crystal & space group & theory & result \\
\hline
AuGeSc & Pnma & r2SCAN+D4 & net spin moment 0.00 μB per atom \\
BiIn2Te4 & I4/m & r2SCAN+rVV10 & site magnetic moment (max.) 0.43 Bohr magnetons; saturation magnetisation μ_0M_s 0.00 T; magnetic energy difference ΔE = E_other − E_FM (lowest-energy other order) -5 meV per magnetic atom \\